DFT results

GaAlNP [Pmc2$_1$, No. 26], S$_{\mathrm{N}}$, on 1 of 8 sublattice sites | r²SCAN+D4 | ΔE$_{sub}$ 0.60 eV
MgZnSn$_2$As$_4$ [I-4, No. 82], Si$_{\mathrm{As}}$, on 1 of 16 sublattice sites | SevenNet-l3i5 (machine-learned potential) | ΔE$_{sub}$ 1.19 eV
BaSrPtGe [R3m, No. 160], Ga$_{\mathrm{Ge}}$, on 1 of 7 sublattice sites | PBEsol | ΔE$_{sub}$ 0.29 eV
Ca$_4$Ir [Pm-3m, No. 221], Au$_{\mathrm{Ir}}$, on 1 of 8 sublattice sites | HSE06 | ΔE$_{sub}$ -1.01 eV
LaHf$_2$Pd$_9$ [P4/mmm, No. 123], Pt$_{\mathrm{Pd}}$ (site 1 of 4), on 1 of 18 sublattice sites | r²SCAN+SOC (remark: doubtful: it includes the strain energy of another functional's geometry) | ΔE$_{sub}$ -0.14 eV
Mg5Pd2Cu [Pbam], Ca substituting for Mg (13-fold site), 1 in 20 | rev-vdW-DF2 (remark: doubtful: it includes the strain energy of another functional's geometry) | ΔE$_{sub}$ 0.19 eV
tetragonal Zn$_2$TiO$_4$, Ag$_{\mathrm{Zn}}$ (6-fold site), on 1 of 8 sublattice sites | BEEF-vdW (remark: doubtful: it includes the strain energy of another functional's geometry) | ΔE$_{sub}$ 3.46 eV
La$_2$PtCu$_3$Al$_4$ [C222, No. 21], Pb$_{\mathrm{Al}}$ (site 2 of 3), on 1 of 12 sublattice sites | PET-OMat-S (machine-learned potential) | ΔE$_{sub}$ 0.56 eV
Na$_2$CdSnCl$_6$ [R3, No. 146], S$_{\mathrm{Cl}}$ (site 1 of 2), on 1 of 24 sublattice sites | PBEsol | ΔE$_{sub}$ 2.20 eV
Sr$_2$SnO$_4$ [Cmce, No. 64], Ti$_{\mathrm{Sn}}$, on 1 of 4 sublattice sites | HSE06 | ΔE$_{sub}$ -4.97 eV
Cu2HgSiSe4 [Pmn21], Mo substituting for Cu, 1 in 8 | PBEsol | ΔE$_{sub}$ 3.14 eV
RbCu$_2$VS$_4$ [Ama2, No. 40], Cs$_{\mathrm{Rb}}$, on 1 of 4 sublattice sites | PBEsol | ΔE$_{sub}$ -0.17 eV
Nb$_{13}$Rh$_3$ [Amm2, No. 38], Ag$_{\mathrm{Rh}}$ (next to 12 Nb and 2 Rh), on 1 of 6 sublattice sites | N12 (remark: doubtful: it includes the strain energy of another functional's geometry) | ΔE$_{sub}$ 1.66 eV
1T-SiTe$_2$, Nb$_{\mathrm{Si}}$, on 1 of 18 sublattice sites | HSE06+D3(BJ) | ΔE$_{sub}$ -0.55 eV
Co$_3$Se$_4$O$_{10}$Cl$_2$ [C2/m, No. 12], Ga$_{\mathrm{Co}}$ (site 1 of 2), on 1 of 6 sublattice sites | r²SCAN+rVV10 (remark: doubtful: it includes the strain energy of another functional's geometry) | ΔE$_{sub}$ -0.39 eV
ScAuSnS$_2$Se [Cmcm, No. 63], Br$_{\mathrm{Se}}$, on 1 of 6 sublattice sites | SevenNet-0 (machine-learned potential) | ΔE$_{sub}$ -0.36 eV